| compound | symmetry | case | functional | remark | result |
|---|---|---|---|---|---|
| H interstitial near the Al2O3/Al0.25Ga0.75N(0001) interface | - | z = 5.1 Å into the a-Al2O3 from interface 1, Al0.25Ga0.75N Ga face (0001) against amorphous Al2O3, coordination 1 O (q = +1) and 2 Al (q = -1) | TASK | one site in one model; a metastable level in HSE06; the H stays a proton, with its electrons on the stack's own atoms; its depth differs with its charge; the same calculation in HSE06 missed its lab check | ε(0/-1) − E_VBM, Al0.25Ga0.75N 0.71 eV |
| rhombohedral perovskite LaAlO3 | - | complex formed by a Si-for-Al substitution and a Mg-for-Al substitution, defect charge of 0 | r²SCAN | - | q_Bader(O) for one atom 0.2 Å from the defect center -1.54 e; q_Bader(O) for one atom 2.5 Å from the defect center -1.56 e; q_Bader(O) for one atom 2.6 Å from the defect center -1.56 e; mean Bader charge on 4 O atoms at 2.7 Å from the defect centre -1.54 e; mean Bader charge on 2 La atoms at 2.7 Å from the defect centre 2.15 e; mean Bader charge on 2 O atoms at 2.8 Å from the defect centre -1.51 e |
| o-HfO2 | Pca21 | complex formed by a Si-for-Hf substitution and a Sc-for-Hf substitution, charge 0, spin 1/2, about C1 symmetry, nucleus: Hf with 7 O at 2.01 to 2.65 Å, 2.65 Å from the atom with the most spin, mean of 2 alike | r2SCAN on HSE06 geometries | a lower, rearranged state exists; the electron may be partly the host's own; the isotropic part lacks core polarization | A_iso(¹⁷⁷Hf) -6.72 MHz; ¹⁷⁷Hf anisotropic hyperfine parameter b (A∥ = a + 2b) 0.17 MHz |
| 2H-AlN | - | complex formed by a Zr-for-Al substitution and an O-for-N substitution, defect charge of -2 | r²SCAN | such values missed their lab check | initial-state ΔBE(N 1s) vs. defect-free crystal (single atom at r = 3.7 Å from defect center) -1.09 eV; initial-state ΔBE(N 1s) vs. defect-free crystal (single atom at r = 3.8 Å from defect center) -0.91 eV |
| gas-phase insertion pathway from Nb(CH3)3Cl2 + SiF2 to Nb(SiF2CH3)(CH3)2Cl2 | - | - | PW6B95-D3(BJ)//ωB97X-D3(BJ) | the same calculation in ωB97M-V missed its lab check on transition metals' reaction enthalpies | enthalpy of reaction at 298 K -162.2 kJ mol⁻¹ |
| 4H-SiC | P63mc | complex formed by a Be-for-Si substitution and an Al-for-Si substitution, 4H polytype, charge -1, spin 1, on the hexagonal site of Si and the hexagonal site of Si, about C1 symmetry, nucleus: C with 2 Si at 1.84 to 1.85 Å, 1 Be at 1.85 Å and 1 Al at 2.00 Å, 3.2 Å from the atom with the most spin | r2SCAN on HSE06 geometries | the ground state is unsure; in a test radical the isotropic part was over 25% off the all-electron value | isotropic HFCC for ¹³C 34.4 MHz; anisotropic ¹³C HFC A_aniso (A∥ = A_iso + 2A_aniso) 16.4 MHz |
| surface reaction SiI2(a) → SiI(a) + I(a) on the Si termination of TaSi2(10-12) in the presence of 15.7 preadsorbed Si atoms per nm² | - | in-plane cell area 1.53 nm² | rev-vdW-DF2 | not checked against measurements; the surface itself rearranges; the layer rearranges into a lower form than its reference; the layer is metastable | reaction energy for separately adsorbed reactants and products -0.28 eV |
| hexagonal Ti | P63/mmc | substitutional Rh | RPBE on r2SCAN geometries | not checked against measurements | solution energy of Rh relative to bulk Rh -0.88 eV |